{"compound": "CH₂CHCCH₂O* dissociation to CHCHCCH₂O* + H* at the (10-11) surface of ruthenium", "method": "RPBE//rev-vdW-DF2", "remark": "not checked against measurements", "ΔE of reaction with adsorbates at infinite separation [eV]": -0.21}
{"compound": "HfF4 adsorbed on β-Si3N4(0001) with 6.0 F and 6.0 NH per nm²", "system": "coverage 0.67 per nm², intact", "method": "HSE06-D3//r2SCAN+rVV10", "remark": "not checked against measurements", "adsorption energy E_ads (negative = exothermic) [eV]": -0.75}